DFT results

We ran r2SCAN+rVV10 on the etch step (*N)2SiF2 + HF(g) + NH3(g) → (*N)SiF3 + *NH + NH3(g) (HF breaking the Si-N back bond, with NH3 as the proton's relay; once the site has reacted with 1 HF) on a-Si3N4 with 4.3 NH2/nm² and 4.3 NH/nm² (at the Si that starts bonded to F at 1.59, F at 1.60, N at 1.71 and N at 1.73 Å, whose 1.71 Å bond breaks, 1.16 nm² cell) (remark: its edge-sharing tetrahedra may be unusually reactive; one patch of a glass that a learned potential made; one site of one small amorphous model; the surface is metastable, as it has a lower form) and found that its length of the new Si-F bond in the product is 1.60 Å and its length of the new N-H bond in the product is 1.01 Å.